DFT results

| formula | system | theory | remark | ΔE vs. polar Pca21 film [meV per formula unit] |
|---|---|---|---|---|
| La- and Nb-codoped o-HfO2 (Pca2₁), La at 6.25% and Nb at 6.25% of the cation sublattice | clamped to the polar phase's (001) plane at -2% biaxial strain, in its own lowest orientation, one quasi-random Hf28La2Nb2O64 cell | r2SCAN+rVV10 | not checked against measurements | -22.7 |
| monoclinic (P21/c) HfO2 with Al on 12.5% of the cation sites and compensating vacancies on 3.12% of the O sites | clamped to the polar phase's (001) plane at +2% biaxial strain, in its own lowest orientation, one quasi-random Hf28Al4O62 cell | HSE06 on r2SCAN+rVV10 geometries | not checked against measurements; a more distorted form of the stress-free polar phase is lower | -77.9 |
| ZrO2:Ba (Pca2₁, 6.25% cation-site substitution, 3.12% of O sites vacant for charge balance) | clamped to the polar phase's (001) plane at -2% biaxial strain, in its own lowest orientation, one quasi-random Zr30Ba2O62 cell | LDA | not checked against measurements | -22.6 |
| tetragonal (P42/nmc) Hf0.5Zr0.5O2 with Gd on 12.5% of the cation sites and compensating vacancies on 3.12% of the O sites | clamped to the polar phase's (111) plane at -2% biaxial strain, in its own lowest orientation, one quasi-random Hf14Zr14Gd4O62 cell | r2SCAN+rVV10 | this method missed its lab check; the tetragonal cell is distorted, and is tetragonal only on average; nearer to cubic than to tetragonal | -38.9 |
| Er-doped antipolar orthorhombic Pbca HfO2 with 6.25% Er on the cation sites and 1.56% charge-compensating O vacancies on the O sites | clamped to the polar phase's (001) plane at +2% biaxial strain, in its own lowest orientation, one quasi-random Hf30Er2O63 cell | r2SCAN+rVV10 | not checked against measurements | -24.7 |
| nitrogen-doped polar orthorhombic HfO2 (space group Pca2_1), N on 3.12% of anion sites, compensating V_O on 1.56% of O sites | clamped to the polar phase's (111) plane at 0% biaxial strain, in its own lowest orientation, Hf32O61N2 cell | HSE06 on r2SCAN+rVV10 geometries | not checked against measurements | 0.0 |
| tetragonal (P42/nmc) Hf0.5Zr0.5O2 with Zn on 3.12% of the cation sites and compensating vacancies on 1.56% of the O sites | clamped to the polar phase's (001) plane at -2% biaxial strain, in its own lowest orientation, one quasi-random Zr16Hf15ZnO63 cell | r2SCAN | the same calculation in r2SCAN+rVV10 missed its lab check; the tetragonal cell has distorted in this method | 24.4 |
| Ti-alloyed polar Pca2₁ HfO2 with Ti on 12.5% of cation sites | clamped to the polar phase's (001) plane at -2% biaxial strain, in its own lowest orientation, one quasi-random Hf28Ti4O64 cell | LDA | not checked against measurements | -21.8 |
| antipolar orthorhombic Pbca Hf0.5Zr0.5O2 | clamped to the polar phase's (101) plane at -2% biaxial strain, in its own lowest orientation, one quasi-random Hf16Zr16O64 cell | HSE06 on r2SCAN+rVV10 geometries | not checked against measurements | -20.8 |
| Ce-alloyed polar Pca2₁ ZrO2 with Ce on 6.25% of cation sites | clamped to the polar phase's (111) plane at +1% biaxial strain, in its own lowest orientation, one quasi-random Zr30Ce2O64 cell | LDA | not checked against measurements | 0.0 |
| antipolar orthorhombic (Pbca) HfO2 with Sr on 6.25% of the cation sites and compensating vacancies on 3.12% of the O sites | clamped to the polar phase's (001) plane at -2% biaxial strain, in its own lowest orientation, one quasi-random Hf30Sr2O62 cell | r2SCAN+rVV10 | not checked against measurements | -58.2 |
| P42/nmc tetragonal Hf0.5Zr0.5O2, Ba on 3.12% of cation sites, compensating O vacancies on 1.56% of O sites | clamped to the polar phase's (001) plane at -1% biaxial strain, in its own lowest orientation, one quasi-random Zr16Hf15BaO63 cell | HSE06 on r2SCAN+rVV10 geometries | the same calculation in r2SCAN+rVV10 missed its lab check; the tetragonal cell is distorted, and is tetragonal only on average | 49.2 |
| Sc-doped antipolar orthorhombic Pbca HfO2 with 12.5% Sc on the cation sites and 3.12% charge-compensating O vacancies on the O sites | clamped to the polar phase's (001) plane at +2% biaxial strain, in its own lowest orientation, one quasi-random Hf28Sc4O62 cell | LDA | not checked against measurements | -19.4 |
| ZrO2:La (Pca2₁, 12.5% cation-site substitution, 3.12% of O sites vacant for charge balance) | clamped to the polar phase's (111) plane at 0% biaxial strain, in its own lowest orientation, one quasi-random Zr28La4O62 cell | r2SCAN | not checked against measurements; the polar phase is strongly distorted; the best-oriented polar phase is strongly distorted | 0.0 |
| Ce-substituted Hf0.5Zr0.5O2 with the tetragonal P42/nmc structure and an Ce cation fraction of 12.5% | clamped to the polar phase's (001) plane at -2% biaxial strain, in its own lowest orientation, one quasi-random Hf14Zr14Ce4O64 cell | HSE06 on r2SCAN+rVV10 geometries | the same calculation in r2SCAN+rVV10 missed its lab check | 16.9 |
| P42/nmc tetragonal HfO2, Sc on 6.25% of cation sites, compensating O vacancies on 1.56% of O sites | clamped to the polar phase's (111) plane at +3% biaxial strain, in its own lowest orientation, one quasi-random Hf30Sc2O63 cell | r2SCAN | the same calculation in r2SCAN+rVV10 missed its lab check; the tetragonal cell is distorted, and is tetragonal only on average | 3.5 |